ordered Cs₀.₇₅Rb₀.₂₅Pb (Pmn2₁) by hybrid DFT (HSE06) → theoretical smallest valence-to-conduction band separation at the same k-point 1.14 eV